Simulation summary

| Compound | Symmetry | Method | Result |
|---|---|---|---|
| Ag2S2SnTe | Imm2, orthorhombic | r2SCAN+rVV10 | elastic constant (C11) 79.7 GPa; elastic constant (C12) 37.2 GPa; elastic constant (C13) 48.2 GPa; elastic constant (C22) 71.5 GPa; elastic constant (C23) 43.3 GPa; elastic constant (C33) 58.9 GPa |
| ordered In0.75Ga0.25Sn | P4/mmm, tetragonal | r²SCAN | states at Fermi level with spin-orbit coupling 0.46 per eV per atom |